Calculated properties

With r²SCAN+rVV10, we obtain for RbLuMg2Se4 (R-3m) a formation energy of -1.68 eV per atom.
Calculations on BiLaO₆Sr₂ (P2₁/c, no. 14) with GGA-PBE yield a formation energy of -2.37 eV per atom.